Computed values

| compound | symmetry | system | functional | atomic volume [Å³ per atom] |
|---|---|---|---|---|
| hafnium zirconium niobium sulfide (Hf₂ZrNbS₈) | #111 | under an applied pressure of 5 GPa | DFT (LDA) | 18.3 |